First-principles data

* C54 TiSi2 (Fddd, #70), -1.2% uniaxial strain parallel to [100]: MACE-MPA-0 (machine-learned potential) (remark: without LO-TO splitting) highest phonon wavenumber at q = 0 (without LO–TO splitting) 386 cm^-1